* the gas-phase reaction Te(OEt)2 + H2O → Te(OH)(OEt) + EtOH: r2SCAN-D4//PBE0-D3(BJ) (remark: not checked against measurements; the barrier from the reactants' complex may be much higher) activation enthalpy at 298 K (one step, from separated reactants) 38.5 kJ/mol
* gas-phase reaction SiMe(NMe2)3 + NH3 → Si(NH2)(NMe2)3 + CH4: CCSD(T)//PBE0-D3(BJ) (remark: not checked against measurements; the barrier from the reactants' complex may be much higher) activation enthalpy at 298 K (one step, from separated reactants) 231.8 kJ/mol
* gas-phase reaction HfCpCl3 + SiF(OSiH3)3 → HfCl3F + Si(OSiH3)3(cyclo[CHCHCHCHCH]), second reactant: a molecular model of a fluoride; surface modeled: silica: PBE0-D3(BJ)//ωB97X-D3(BJ) (remark: not checked against measurements) activation enthalpy at 298 K (from separated reactants, singlet path) 163.5 kJ/mol
* gas-phase reaction HfI4 + SiH(NH2)3 → HfHI3 + SiI(NH2)3, second reactant: a molecular model of a hydride on nitride; surface modeled: silicon nitride: r2SCAN-D4//ωB97X-D3(BJ) (remark: not checked against measurements; the saddle lies below the separated products; another of the model's groups binds in the highest saddle, which may lie too low) activation enthalpy at 298 K (from separated reactants, singlet path) 14.0 kJ/mol
* formation of RuO2(SiH3O)(OH) from RuO4 and SiH4 via gas-phase addition: PBE0-D3(BJ)//ωB97X-D3(BJ) (remark: not checked against measurements) activation enthalpy at 298 K (from separated reactants, singlet path) 18.8 kJ/mol
* the gas-phase reaction Si(OCH3)3(CH2CH2CH3) + cyclo[NHSiH2NHSiH2] → Si(OCH3)2(CH2CH2CH3)(cyclo[NSiH2NHSiH2]) + CH3OH, second reactant: a molecular model of a silazane ring of two Si; surface modeled: silicon nitride: r2SCAN-D4//ωB97X-D3(BJ) (remark: not checked against measurements; a structure keeps a stray imaginary mode) activation enthalpy at 298 K (from separated reactants, singlet path) 106.9 kJ/mol
* formation of WO(CH3O)(OH)Cl2 from WO2Cl2 and CH3OH via gas-phase addition: PBE0-D3(BJ)//ωB97X-D3(BJ) (remark: not checked against measurements) activation enthalpy at 298 K (from separated reactants, singlet path) 29.9 kJ/mol
* gas-phase formation of WO(NH2NH)F3 and HF from WOF4 and N2H4 by protonolysis: CCSD(T)//ωB97X-D3(BJ) (remark: the same calculation in ωB97M-V missed its lab check on activation energies; the saddle lies below the separated products; its basis overbinds saddles with such heavy atoms, so the barrier is probably too low) activation enthalpy at 298 K (from separated reactants, singlet path) -1.4 kJ/mol